Calculated properties

1. Mg2Cr2P2BrCl (space group Cmm2): PBEsol net magnetic moment 1.00 μB/atom
2. face-centered cubic Ni, (110) surface plane, 18.4 Å slab: RPBE net magnetic moment 0.66 μB/atom
3. AlFeP2S6, sheet: vdW-DF2 net magnetic moment 0.30 μB/atom
4. LaGdPt2Bi2 (space group P-4m2): r²SCAN net magnetic moment 1.17 μB/atom